monoclinic BeMg3SeTeS2 (space group Cm, monoclinic), -0.8% uniaxial strain along [010] by DD-r2SCANH+SOC -> calculated energy band gap 4.08 eV
hexagonal Zr4GaZnC2 (space group P-6m2, hexagonal) by HSE03 -> atomic volume 17.1 Å^3/atom
monoclinic La2YFe3Si6 (space group C2/m, monoclinic) by HSE06 (remark: without LO-TO splitting) -> top zone-centre optical mode 400 1/cm
Al8PAs5Sb2 (space group R3m) by PBEsol (remark: doubtful) -> mean electronic dielectric constant ε_∞ 10.11, directionally averaged lattice thermal conductivity κ_L at 300 K 24.10 W/(m K), κ_ph(300 K) perpendicular to the c axis 29.18 W/(m K), c-axis κ_lat at 300 K 13.92 W/(m K), average κ_L at 300 K (isotopically pure) 24.27 W/(m K), zero-frequency electronic refractive index (directional average) 3.179
In3AlAs2Sb2 (space group Cmm2), -0.5% uniaxial strain along [010] by PBEsol -> lowest q = 0 optical phonon frequency ν_opt (minus sign if imaginary) 40.10 1/cm
monoclinic Cu2CdSnSe3Te (space group Cm, monoclinic), -1% biaxial strain in the (010) plane by r2SCAN -> largest Sn–ligand distance in the first coordination shell 2.754 Å, relative change in the (010) interplanar spacing 0.896 %
pyrite-type platinum diantimonide (space group Pa-3, cubic), -2.25% biaxial strain in the (001) plane by PBEsol -> lowest q = 0 optical phonon frequency ν_opt (minus sign if imaginary) 73.47 1/cm
rhombohedral Ti2Se3 (space group R-3c, rhombohedral), +0.5% biaxial strain in the (0001) plane by r2SCAN -> relative change in the (0001) interplanar spacing -0.382 %
trigonal VNb2 (space group P-3m1, trigonal) by HSE06 -> density of states within about 0.2 eV of the Fermi energy 1.261 states/eV per atom
tetragonal Cu2MgSiTe4 (space group I-42m, tetragonal) by SCAN (remark: doubtful) -> electron effective mass m* 0.32 m0
hexagonal Hf2InN (space group P63/mmc, hexagonal), +3% biaxial strain in the (11-20) plane by PET-MAD-S 1.6 (machine-learned potential) -> atomic volume 17.6 Å^3/atom
tetragonal Sr4Sb2O (space group I4mm, tetragonal), +1.2% biaxial strain in the (001) plane by PET-OMat-S+D3(BJ) (machine-learned potential) -> energy relative to the unstrained structure 2.346 meV per atom, mean in-plane stress (negative in compression) 1.069 GPa